DFT results

Ir_2 cluster on the clean TiN(100) surface, lowest-energy flat-lying configuration
functional: r2SCAN+rVV10
d_min(Ir-Ir) in the cluster: 2.55 angstrom
shortest bond length to surface N: 1.92 angstrom
sum of the Bader charges of the cluster atoms: -1.08 e
cluster net spin magnetic moment from Hirshfeld analysis: 0.4 Bohr magnetons
adhesion energy relative to the free cluster frozen in its supported geometry (positive = bound): 6.98 eV